DFT-PBEsol predicts that the (110) surface of WPtNi (I4mm) (7.7 Å film) has a density of states within about 0.2 eV of the Fermi energy of 1.013 states/eV per atom.